Calculated properties

We ran r2SCAN+rVV10 on Cs3Ag2CdBr9 (space group P-3m1) and found that its Ag–Br nearest-neighbor distance is 2.68 Å, its Cd–Br nearest-neighbor distance is 2.73 Å and its Cs–Br nearest-neighbor distance is 3.82 Å.

When Ag1 Bi1 Cs1 Rb1 (space group Ama2) is calculated with r2SCAN+rVV10, the Ag–Bi nearest-neighbor distance is 2.77 Å, the Rb–Ag nearest-neighbor distance is 3.82 Å and the Cs–Rb nearest-neighbor distance is 3.84 Å.

When Br4 Cu2 I1 (space group P1) is calculated with r2SCAN+rVV10, the Cu–Br nearest-neighbor distance is 2.33 Å, the I–Br nearest-neighbor distance is 2.59 Å and the Cu–I nearest-neighbor distance is 2.66 Å.

When Ca1 Ni10 Y1 (space group Pmmm) is calculated with r2SCAN, the nearest-neighbour Ni–Ni distance is 2.40 Å, the Y–Ni nearest-neighbor distance is 2.80 Å and the Ca–Ni nearest-neighbor distance is 2.81 Å.